Simulation summary

formula; space group; theory; result
Ag2CuAl3; P3m1; PET-MAD-S 1.6 (machine-learned potential); "shear modulus (Hill average) 32.13 GPa; Young's modulus (Hill average) 86.55 GPa; elastic constant C11 136.2 GPa; elastic constant C12 69.09 GPa; elastic constant C13 68.18 GPa; elastic constant C33 168.5 GPa"
Cd3HgSn4S4; Cm; PBEsol; "shear modulus (Hill average) 12.51 GPa; Young's modulus (Hill average) 33.94 GPa; highest zone-centre vibration of the computed cell 245.4 cm⁻¹; Poisson's ratio (Hill average) 0.357; longitudinal speed of sound in a polycrystal 2.932 km/s; transverse speed of sound in a polycrystal 1.384 km/s"
Ca3 Ge2 Hg2 Sr1; P-4m2; PBEsol; "shear modulus (Hill average) 31.40 GPa; Young's modulus (Hill average) 76.23 GPa; highest zone-centre vibration of the computed cell 195.1 cm⁻¹; energy of mixing from Sr2HgGe and Ca2HgGe in the Fm-3m structure 6.221 meV/atom; Poisson's ratio (Hill average) 0.214; longitudinal speed of sound in a polycrystal 3.752 km/s"
C3 Mo2 Nb3 Ti1; R3; MACE-MPA-0 (machine-learned potential); "shear modulus (Hill average) 77.92 GPa; Young's modulus (Hill average) 210.4 GPa; elastic constant C11 392.1 GPa; elastic constant C12 155.6 GPa; elastic constant C13 159.4 GPa; elastic constant C33 377.0 GPa"
Sr5CaSn2O2; I4/mmm; MACE-MPA-0 (machine-learned potential); "shear modulus (Hill average) 37.16 GPa; Young's modulus (Hill average) 88.39 GPa; highest zone-centre vibration of the computed cell 295.9 cm⁻¹; energy of mixing from Ca3SnO and Sr3SnO in the Pm-3m structure 11.12 meV/atom; Poisson's ratio (Hill average) 0.189; longitudinal speed of sound in a polycrystal 4.567 km/s"
RuNi2Zn3; P4/mmm; MACE-MPA-0 (machine-learned potential); "shear modulus (Hill average) 43.95 GPa; Young's modulus (Hill average) 119.7 GPa; elastic constant C11 156.1 GPa; elastic constant C12 142.4 GPa; elastic constant C13 132.8 GPa; elastic constant C33 171.8 GPa"
Ga2AlPAs2; P3m1; GFN1-xTB (tight binding); "shear modulus (Hill average) 31.41 GPa; Young's modulus (Hill average) 80.19 GPa; elastic constant C11 110.2 GPa; elastic constant C12 41.67 GPa; elastic constant C13 32.54 GPa; elastic constant C33 104.8 GPa"
In1 Li1 Pd1 Zr1; F-43m; SevenNet-l3i5 (machine-learned potential); "shear modulus (Hill average) 25.75 GPa; Young's modulus (Hill average) 71.54 GPa; elastic constant C11 125.4 GPa; elastic constant C12 98.35 GPa; elastic constant C44 39.56 GPa; Poisson's ratio (Hill average) 0.389"
CsRbCa2Sb2; P4mm; BLYP; "shear modulus (Hill average) 8.29 GPa; Young's modulus (Hill average) 21.07 GPa; elastic constant C11 34.11 GPa; elastic constant C12 3.91 GPa; elastic constant C13 10.14 GPa"
Mg3CdO4; P3m1; PET-OMAD-S (machine-learned potential); "shear modulus (Hill average) 37.19 GPa; Young's modulus (Hill average) 100.4 GPa; elastic constant C11 157.9 GPa; elastic constant C12 87.76 GPa; elastic constant C13 80.76 GPa; elastic constant C33 195.6 GPa"
Al8 Pd1 Pt3; Pm-3m; PBEsol; "shear modulus (Hill average) 32.64 GPa; Young's modulus (Hill average) 90.61 GPa; highest zone-centre vibration of the computed cell 324.1 cm⁻¹; energy of mixing from PdAl2 and PtAl2 in the Fm-3m structure 1.191 meV/atom; Poisson's ratio (Hill average) 0.388; longitudinal speed of sound in a polycrystal 4.923 km/s"
Ag1 Ba4 Zn1; P4/mmm; PET-OMat-S (machine-learned potential); "shear modulus (Hill average) 7.38 GPa; Young's modulus (Hill average) 18.57 GPa; elastic constant C11 25.62 GPa; elastic constant C12 7.08 GPa; elastic constant C13 7.00 GPa; elastic constant C33 21.60 GPa"
Al1 Au1 Ca1 Sr1; Amm2; PET-OMAD-S (machine-learned potential); "shear modulus (Hill average) 12.76 GPa; Young's modulus (Hill average) 33.77 GPa; Poisson's ratio (Hill average) 0.323; longitudinal speed of sound in a polycrystal 3.079 km/s; transverse speed of sound in a polycrystal 1.573 km/s; elastic Debye temperature 172.2 K"
Al2 Fe3 Si1; P4/mmm; SevenNet-0 (machine-learned potential); "shear modulus (Hill average) 60.64 GPa; Young's modulus (Hill average) 165.1 GPa; elastic constant C11 265.1 GPa; elastic constant C12 173.1 GPa; elastic constant C13 171.7 GPa; elastic constant C33 226.3 GPa"
Ge2 Mo1 Si2 W1; Amm2; PET-OMat-S (machine-learned potential); "shear modulus (Hill average) 137.3 GPa; Young's modulus (Hill average) 328.6 GPa; Poisson's ratio (Hill average) 0.197; longitudinal speed of sound in a polycrystal 6.289 km/s; transverse speed of sound in a polycrystal 3.864 km/s; elastic Debye temperature 520.8 K"
Co1 Cu6 Ni2 Pt3; C2/m; EAM (force field); "shear modulus (Hill average) 49.57 GPa; Young's modulus (Hill average) 134.3 GPa; highest zone-centre vibration of the computed cell 283.4 cm⁻¹; energy of mixing from CoPtCu2 and NiPtCu2 in the R-3m structure 0.115 meV/atom; Poisson's ratio (Hill average) 0.355; longitudinal speed of sound in a polycrystal 4.109 km/s"
Ga6P2AsSb3; P3m1; GAM; "shear modulus (Hill average) 35.22 GPa; Young's modulus (Hill average) 85.16 GPa; elastic constant C11 98.51 GPa; elastic constant C12 25.20 GPa; elastic constant C13 19.93 GPa; elastic constant C33 112.2 GPa"
Ca1 Hf2 Pt2; I4/mmm; PET-OMat-S (machine-learned potential); "shear modulus (Hill average) 34.98 GPa; Young's modulus (Hill average) 94.63 GPa; elastic constant C11 156.9 GPa; elastic constant C12 82.36 GPa; elastic constant C13 85.51 GPa; elastic constant C33 142.8 GPa"
HfScPdAu3; Imm2; PET-OMat-S (machine-learned potential); "shear modulus (Hill average) 53.87 GPa; Young's modulus (Hill average) 142.8 GPa; highest zone-centre vibration of the computed cell 225.4 cm⁻¹; energy of mixing from Sc2PdAu3 and Hf2PdAu3 in the P4mm structure -17.83 meV/atom; Poisson's ratio (Hill average) 0.326; longitudinal speed of sound in a polycrystal 3.861 km/s"
Hf2WIn; P4/mmm; PET-OMat-S (machine-learned potential); "shear modulus (Hill average) 55.79 GPa; Young's modulus (Hill average) 145.0 GPa; elastic constant C11 195.8 GPa; elastic constant C12 95.12 GPa; elastic constant C13 100.5 GPa; elastic constant C33 128.8 GPa"
SnCGeSi5; Pmm2; PET-OMat-S (machine-learned potential); "shear modulus (Hill average) 48.54 GPa; Young's modulus (Hill average) 121.3 GPa; highest zone-centre vibration of the computed cell 657.4 cm⁻¹; energy of mixing from Sn2GeSi5 and C2GeSi5 in the Pmm2 structure 140.4 meV/atom; Poisson's ratio (Hill average) 0.250; Vickers hardness (empirical estimate) 7.329 GPa"
Co2 Cu1 Ti3; P-3m1; EAM (force field); "shear modulus (Hill average) 31.16 GPa; Young's modulus (Hill average) 86.27 GPa; elastic constant C11 212.1 GPa; elastic constant C12 94.37 GPa; elastic constant C13 66.53 GPa; elastic constant C33 239.9 GPa"
In2 Pd3 Zn1; P4/mmm; SevenNet-0 (machine-learned potential); "shear modulus (Hill average) 16.78 GPa; Young's modulus (Hill average) 48.19 GPa; elastic constant C11 128.8 GPa; elastic constant C12 119.2 GPa; elastic constant C13 123.6 GPa; elastic constant C33 151.2 GPa"
ordered Sn0.1Ge0.3Si0.6; R3m; MACE-MPA-0 (machine-learned potential); "shear modulus (Hill average) 38.23 GPa; Young's modulus (Hill average) 97.86 GPa; elastic constant C11 128.2 GPa; elastic constant C12 45.73 GPa; elastic constant C13 42.35 GPa; elastic constant C33 150.1 GPa"